DFT results

formula; symmetry; functional; k (film, λ = 248 nm); 248 nm refractive index (RI) of the film
SnW4Ta4Ti; R3m; r2SCAN, with independent particles; 3.13; 2.77
Al3Au9Sm2; C2/c; r2SCAN, with independent particles; 2.15; 1.61
Sr3La3Bi2Se4; P-3m1; r2SCAN, with independent particles; 1.53; 2.44
MoIn2O6; Pbcn; r2SCAN with the gap of HSE06, with independent particles; 1.76; 2.35
Nb2HfON4; Cmc21; r2SCAN with the gap of HSE06, with independent particles; 1.83; 2.61
Ta2MgN3; P63/mcm; r2SCAN, with independent particles; 1.30; 2.80
cubic SrMoO3; Pm-3m; r2SCAN, with independent particles; 0.54; 2.58
AlCo2Cu3O6; C2/m; r2SCAN+U with the gap of HSE06, with independent particles; 1.77; 2.71